hydroxylated rutile SnO2(110), with 4.7 terminal OH and 4.7 bridging OH per nm², after replacing 9.3 OH per nm² by F, reaction OH(surface) + 1/2 F2(g) → F(surface) + 1/2 O2(g) + 1/2 H2(g), 1.29 nm² cell / RPBE//r2SCAN+rVV10 (remark: not checked against measurements; sensitive to the slab's thickness) / mean differential reaction energy over the range from zero to this coverage: -0.45 eV
Si(001)-2×1 with all other surface sites capped by H, band of the bend of GeH bonded to Ge and two Si (4 modes per cell) at the reacting site after the step Cl* + H* → HCl(g) (with one atom from each of two neighbouring top atoms that aren't dimerised (GeH-Cl and GeH-H); each site atom also has an outer H), 2.4 nm² cell / PBEsol (remark: not checked against measurements; the product may have lower forms; rough, from few k-points) / I_IR per cell (in-plane, x + y): 1300 km/mol
gaseous Hacac⁺, doublet, cation of: acetylacetone (enol) / ωB97X-D3(BJ) / internuclear distance of the O–H bond: 1.063 Å
amorphous phase of InGaZnO4 (270 K/ps quench), Ga atom (bonded to 4 O; 2.37 Å from the defect) at interstitial H (charge -1; as a hydroxyl; nearest metals Ga at 2.4 Å, In at 2.5 Å, Zn at 2.6 Å, In at 2.7 Å and Zn at 2.7 Å) / LAK on r2SCAN geometries (remark: such values missed their lab check; a learned potential made the glass; it may ionize in a larger cell; metals trap two of the electrons, and in HSE06 such forms are almost never as stable as charge +1; includes a lasting rearrangement of the glass) / ⁷¹Ga quadrupolar coupling constant C_Q: -22.6 MHz
4H-SiC, point defect Pb_{C}, 4H polytype, hexagonal (h) C site, neutral / r2SCAN / on-site force constant of Pb along the softest direction: 26.1 eV/Å² / on-site force constant of Pb along the intermediate principal axis: 27.2 eV/Å² / largest eigenvalue of the on-site force-constant matrix of Pb: 27.2 eV/Å²
bare (0001) face of ruthenium, full inhibitor layer of butanal (bound by butanal → C4H7O* + ½ H2), 1.57 nm² cell, 3.8 molecules per nm² / r2SCAN+rVV10 / average carbon–ruthenium distance for the bonds that attach the adsorbate to the surface: 2.32 Å / average oxygen–ruthenium distance for the bonds that attach the adsorbate to the surface: 2.18 Å / mean Bader charge of the largest adsorbed fragment of a molecule: -0.63 e / change in cell dipole moment relative to the uninhibited surface, positive with the positive end outward: 1.15 e Å
bare (110) face of tungsten, (cyclopentadienyl)tris(dimethylamido)hafnium adsorbed on a full inhibitor layer of trichloro(propyl)silane (bound by Si(nPr)Cl3 → SiC3H7* + 3 Cl*; 1.3 per nm²), less one molecule per cell,, 1.48 nm² cell / optB88-vdW//r2SCAN+rVV10 (remark: not checked against measurements; the inhibitors move aside, over an unknown barrier) / molecular adsorption energy (negative if bound): -2.71 eV
α-quartz SiO2, point defect Hf_{Si} / r2SCAN with HSE06 band edges + a polaron self-interaction correction / ZPL position for electron capture by a center of charge +1: 6.96 eV / lattice reorganization energy λ (e⁻ capture, initial q = +1): 3.64 eV / average phonon energy for electron capture in charge state +1: 46 meV / classical barrier for nonradiative electron capture in the +1 charge state: 0.76 eV / PL FWHM (300 K, electron capture, initial charge +1): 1.14 eV
gas-phase reaction In(Me-amd) → In + Me-amd, Me-amd: N,N'-dimethylacetamidinato / a collision-limit estimate on CCSD(T)//PBE0-D3(BJ) (remark: not checked against measurements; spin-orbit coupling is treated only roughly; the program warned about an electronic state) / log10 of the upper-bound first-order rate constant (s⁻¹) in the high-pressure limit at 200 °C: -20.6 / log10 of the upper-bound first-order rate constant (s⁻¹) in the high-pressure limit at 300 °C: -14.2 / log10 of the upper-bound first-order rate constant (s⁻¹) in the high-pressure limit at 400 °C: -9.7
Mg-Hf co-doped wurtzite AlN with 4.17% Mg and 4.17% Hf on the cation sites, stress-free, one quasi-random Al44Mg2Hf2N48 cell / r2SCAN+rVV10 / calculated density: 3.688 g/cm^3 / effective polar phonon frequency perpendicular to c: 663 1/cm / effective polar phonon frequency along c: 593 1/cm
one added water molecule (whole or as two hydroxyls) in amorphous In-Ga-Zn oxide (In:Ga:Zn = 10:1:1), at a site beside a void where it rests at charge 0 as two hydroxyls, with O bonded to In at 2.12 Å, In at 2.29 Å, In at 2.30 Å, and O bonded to In at 2.09 Å, In at 2.14 Å / HISS (remark: a learned potential made the glass; not checked against measurements, and a related check on crystals missed; one site in one model) / energy of two hydroxyls relative to the intact molecule: -0.31 eV
free pair of neutral helium and lead atoms, lowest electronic state found, relative to the separate atoms / scalar-relativistic MP2 (remark: not checked against measurements; lacks spin-orbit coupling, which matters here) / interatomic potential energy U(r) at r = 1.2 Å: 12.14 eV / interatomic potential energy U(r) at r = 1.3 Å: 8.096 eV / interatomic potential energy U(r) at r = 1.4 Å: 5.438 eV / interatomic potential energy U(r) at r = 1.5 Å: 3.671 eV / interatomic potential energy U(r) at r = 1.6 Å: 2.485 eV / interatomic potential energy U(r) at r = 1.8 Å: 1.134 eV